Computed values

* AuIn2 (I4/mcm): DFT-PBEsol ΔHf -0.2 eV per atom; vs measured: AuIn2 (Fm-3m): formation enthalpy = -18 kcal/mol (298.15 K)
* ClSbSe (P6_3mc): DFT (LDA) ΔHf -0.6 eV per atom
* SnSiO4 (Cmmm): DFT (LDA) ΔHf -2.5 eV per atom
* CPb2Si (R3m): OFR2 ΔHf 0.6 eV per atom